Calculated properties

compound & space group & case & method & result \\
\hline
Ti2SeS3 & Cm & - & HSE06 & calculated direct gap E_g^dir 0.44 eV \\
MnPtBe2 intermetallic & Fm-3m & - & r2SCAN & cell volume per atom 11.0 Å3/atom \\
Ta2W2GeC3 & P6_3/mmc & nonmagnetic calculation & r2SCAN & D_calc 14.23 g cm⁻³; cohesive energy (E_coh) 7.59 eV/atom; total DOS at the Fermi energy 0.331 per eV per atom \\
calcium cobalt tantalum oxide Ca2CoTaO6 & P2_1/m & - & r2SCAN+U & site magnetic moment (max.) 2.98 Bohr magnetons; μ_0M 0.00 T; ferromagnetic stabilization energy relative to the lowest competing magnetic order -143 meV per magnetic atom \\